DFT results

Within DFT (r2SCAN), F6 O4 S1 Te2 [P2_12_12_1, no. 19] (remark: signs depend on the cell's orientation) is found to have a piezoelectric constant d14 of -21.4 pC/N, a piezoelectric constant d25 of -13.3 pC/N and a piezoelectric constant d36 of -19.8 pC/N.
Within DFT (r2SCAN), Sn2B2O5 [P1] (remark: signs depend on the cell's orientation) is found to have a piezoelectric constant d31 of -0.2 pC/N, a piezoelectric constant d32 of -2.7 pC/N, a piezoelectric constant d33 of 0.8 pC/N, a piezoelectric constant d34 of 6.1 pC/N, a piezoelectric constant d35 of -2.6 pC/N and a piezoelectric constant d36 of -12.4 pC/N.
Cd2 Hg1 Te3 [Cc, no. 9] was studied in r2SCAN+rVV10 and r2SCAN (remark: signs depend on the cell's orientation), where its piezoelectric constant d11 equals 1.9 pC/N, its piezoelectric constant d12 equals -1.9 pC/N, its piezoelectric constant d13 equals 0.0 pC/N, its piezoelectric constant d15 equals 2.7 pC/N, its piezoelectric constant d24 equals 3.4 pC/N and its piezoelectric constant d26 equals -3.2 pC/N.
Within DFT (r2SCAN), Mg2 O3 Zn1 [Cc, no. 9] (remark: signs depend on the cell's orientation) is found to have a piezoelectric constant d11 of 4.1 pC/N, a piezoelectric constant d12 of -4.1 pC/N, a piezoelectric constant d13 of 0.0 pC/N, a piezoelectric constant d15 of 5.5 pC/N, a piezoelectric constant d24 of 5.9 pC/N and a piezoelectric constant d26 of -7.9 pC/N.
half-Heusler NdPdBi was studied in r2SCAN+rVV10 and r2SCAN (remark: signs depend on the cell's orientation), where its piezoelectric constant d14 equals 7.1 pC/N.
Within r2SCAN+rVV10 and r2SCAN, Ag1 Ga1 Te3 Zn1 [Cm, no. 8] (remark: signs depend on the cell's orientation) is found to have a piezoelectric constant d31 of 0.3 pC/N, a piezoelectric constant d32 of 0.5 pC/N, a piezoelectric constant d33 of -0.1 pC/N and a piezoelectric constant d35 of 0.2 pC/N.
Within DFT (r2SCAN), germanium [P4_32_12, no. 96] (remark: signs depend on the cell's orientation) is found to have a piezoelectric constant d14 of -3.6 pC/N.
Within r2SCAN+rVV10 and r2SCAN, Al1 Ga2 Sb3 [I-4m2, no. 119] (remark: signs depend on the cell's orientation) is found to have a piezoelectric constant d15 of -4.0 pC/N and a piezoelectric constant d31 of -1.9 pC/N.
Within r2SCAN+rVV10 and r2SCAN, hexagonal zinc telluride [P6_3mc, no. 186] (remark: signs depend on the cell's orientation) is found to have a piezoelectric constant d15 of -0.4 pC/N, a piezoelectric constant d31 of 0.2 pC/N and a piezoelectric constant d33 of -1.1 pC/N.
Within r2SCAN+rVV10 and HSE06, Mg1 Mn1 Se2 [P-4m2, no. 115] (remark: signs depend on the cell's orientation) is found to have a piezoelectric constant d15 of -8.8 pC/N and a piezoelectric constant d31 of -3.5 pC/N.
Lu3 O24 Y13 [C2, no. 5] was studied in DFT (r2SCAN) (remark: signs depend on the cell's orientation), where its piezoelectric constant d14 equals 0.1 pC/N, its piezoelectric constant d16 equals -0.1 pC/N, its piezoelectric constant d21 equals 0.0 pC/N, its piezoelectric constant d22 equals 0.0 pC/N, its piezoelectric constant d23 equals 0.1 pC/N and its piezoelectric constant d25 equals 0.0 pC/N.
Within DFT (r2SCAN), Zr2Pt2InSb [I-42d] (remark: signs depend on the cell's orientation) is found to have a piezoelectric constant d14 of 0.5 pC/N and a piezoelectric constant d36 of 0.6 pC/N.
Within r2SCAN+U and HSE06, O7 Si2 V1 Zr1 [C2, no. 5] (remark: signs depend on the cell's orientation) is found to have a piezoelectric constant d14 of -2.4 pC/N, a piezoelectric constant d16 of -0.4 pC/N, a piezoelectric constant d21 of 0.6 pC/N, a piezoelectric constant d22 of 0.3 pC/N, a piezoelectric constant d23 of 1.0 pC/N and a piezoelectric constant d25 of -2.1 pC/N.
Within r2SCAN+U, CoGaTeO6 [P42nm] (remark: signs depend on the cell's orientation) is found to have a piezoelectric constant d15 of -1.2 pC/N, a piezoelectric constant d31 of -0.3 pC/N and a piezoelectric constant d33 of 0.4 pC/N.
Ag1 F6 Mg1 Y1 [P4_2nm, no. 102] was studied in DFT (r2SCAN) (remark: signs depend on the cell's orientation), where its piezoelectric constant d15 equals -3.2 pC/N, its piezoelectric constant d31 equals -1.2 pC/N and its piezoelectric constant d33 equals 2.1 pC/N.
CuInSiTe4 [I-4] was studied in r2SCAN+rVV10 and r2SCAN (remark: signs depend on the cell's orientation), where its piezoelectric constant d14 equals 2.5 pC/N, its piezoelectric constant d15 equals 2.3 pC/N, its piezoelectric constant d31 equals 3.1 pC/N and its piezoelectric constant d36 equals 9.1 pC/N.
Ti3TeO8 [P1] was studied in DFT (r2SCAN) (remark: signs depend on the cell's orientation), where its piezoelectric constant d31 equals 3.0 pC/N, its piezoelectric constant d32 equals -5.0 pC/N, its piezoelectric constant d33 equals -1.9 pC/N, its piezoelectric constant d34 equals 6.5 pC/N, its piezoelectric constant d35 equals -2.2 pC/N and its piezoelectric constant d36 equals -1.0 pC/N.
Within DFT (r2SCAN), Cu2B2SeS3 [C2] (remark: signs depend on the cell's orientation) is found to have a piezoelectric constant d14 of 2.2 pC/N, a piezoelectric constant d16 of -0.7 pC/N, a piezoelectric constant d21 of 0.1 pC/N, a piezoelectric constant d22 of 0.0 pC/N, a piezoelectric constant d23 of -0.3 pC/N and a piezoelectric constant d25 of 1.2 pC/N.
WO2(TeO3) [Cc] was studied in DFT (r2SCAN) (remark: signs depend on the cell's orientation), where its piezoelectric constant d31 equals 8.9 pC/N, its piezoelectric constant d32 equals -2.5 pC/N, its piezoelectric constant d33 equals 17.0 pC/N and its piezoelectric constant d35 equals 11.2 pC/N.
Within DFT (r2SCAN), germania [Ima2, no. 46] (remark: signs depend on the cell's orientation) is found to have a piezoelectric constant d15 of 7.3 pC/N, a piezoelectric constant d24 of 7.1 pC/N, a piezoelectric constant d31 of 3.7 pC/N, a piezoelectric constant d32 of 1.5 pC/N and a piezoelectric constant d33 of -8.1 pC/N.
KZnBe3F9 [P-6c2] was studied in DFT (r2SCAN) (remark: signs depend on the cell's orientation), where its piezoelectric constant d22 equals 1.2 pC/N.
Within r2SCAN+rVV10 and r2SCAN, Ba2MgBiSb [Cmc21] (remark: signs depend on the cell's orientation) is found to have a piezoelectric constant d15 of -2.1 pC/N, a piezoelectric constant d24 of -16.1 pC/N, a piezoelectric constant d31 of -4.4 pC/N, a piezoelectric constant d32 of -18.1 pC/N and a piezoelectric constant d33 of 28.9 pC/N.
thallous iodate [R3m, no. 160] was studied in DFT (r2SCAN) (remark: signs depend on the cell's orientation), where its piezoelectric constant d15 equals 77.7 pC/N, its piezoelectric constant d22 equals 18.4 pC/N, its piezoelectric constant d31 equals -5.8 pC/N and its piezoelectric constant d33 equals 58.3 pC/N.
Mg1 Te2 Zn1 [Pmn2_1, no. 31] was studied in r2SCAN+rVV10 and r2SCAN (remark: signs depend on the cell's orientation), where its piezoelectric constant d15 equals -2.5 pC/N, its piezoelectric constant d24 equals 2.3 pC/N, its piezoelectric constant d31 equals -0.5 pC/N, its piezoelectric constant d32 equals 1.3 pC/N and its piezoelectric constant d33 equals -0.9 pC/N.